Simulation summary

Formula, Space group, Case, Functional, Remark, Result
3R-MoSe2, R3m, self-trapped hole, r2SCAN+rVV10, no self-trapped carrier was found, trapping energy 0.00 eV
copper chromium diselenide, R3m, "(10-14) surface, half a layer of Cu termination above CrSe, from the bulk band edges", r²SCAN, -, ionization potential 5.2 eV
Sr2MnTeO6, I4/m, "(121) surface, ending in half a plane of Te over SrO, from the bulk band edges", HSE06, -, ionization potential 4.2 eV
CdZn2S3, Cc, "aluminum at the zinc position, Wyckoff position 4a (0.0, 0.42, 0.0)", r2SCAN with HSE06 band edges, -, transition level above valence band (+1/0) 2.79 eV; transition level below conduction band (+1/0) 0.03 eV
AsTeSe, C2/m, "(51-2) surface, ending in As (out of AsTeSe) over TeSe (out of AsTeSe) and AsTeSe, from the bulk band edges", HSE06, -, ionization potential 4.7 eV
La2Ni5C3, P4/mbm, "(001) surface, La2Ni termination above Ni4C3", r²SCAN, -, work function 3.2 eV
Ge4SeS3, P-1, "F on S's site, site 2i at 0.3 0.81 0.85", r2SCAN+rVV10 with HSE06 band edges, -, transition level above valence band (+1/-1) 0.90 eV; transition level below conduction band (+1/-1) 0.73 eV
TmBi2O4Cl, P4/mmm, "(102) surface, O termination above O and Bi, from the bulk band edges", HSE06, 4f levels left out, electron affinity 4.0 eV
HgCd3Te4, P-4m2, Hg vacancy, r2SCAN+rVV10 with HSE06 band edges, -, transition level above valence band (0/-1) 0.32 eV; transition level below conduction band (0/-1) 0.79 eV; transition level above valence band (-1/-2) 0.44 eV; transition level below conduction band (-1/-2) 0.67 eV
LuNiGa4, Cmcm, "(010) surface, ending in half a plane of Ga over Ga", r²SCAN, -, work function 4.4 eV
CaGe4O9, C2, "(001) surface, ending in O over GeO2 and Ge, from the bulk band edges", r²SCAN, -, ionization potential 8.5 eV
platinum tetrafluoride, Fdd2, "sulfur at the fluorine position, 16b (0.12, 0.09, 0.26)", HSE06, -, transition level above valence band (+1/0) 0.44 eV; transition level below conduction band (+1/0) 2.99 eV
In2GaF5, C2/c, small hole polaron, r2SCAN+rVV10, -, trapping energy 0.69 eV; level above valence band 1.92 eV; distortion energy 1.23 eV; hopping barrier 0.27 eV
TbPtSb, F-43m, "interstitial H, in the growth that favours it most", r2SCAN with HSE06 band edges, -, formation energy with Fermi level in mid gap 1.63 eV
sulvanite Cu3NbTe4, P-43m, "interstitial H, in the growth that favours it most", r2SCAN+rVV10 with HSE06 band edges, -, formation energy with Fermi level at valence band top (charge +1) 1.22 eV; formation energy with Fermi level at valence band top (charge 0) 1.81 eV; formation energy with Fermi level at valence band top (charge -1) 2.70 eV
gallium nitride, -, complex formed by beryllium at the gallium position and lithium at the gallium position, r²SCAN, -, binding energy (positive if they attract) (Be_Ga(-1) + Li_Ga(-1) → Be_Ga–Li_Ga(-2)) -0.09 eV; binding energy (positive if they attract) (Be_Ga(-1) + Li_Ga(-2) → Be_Ga–Li_Ga(-3)) -0.90 eV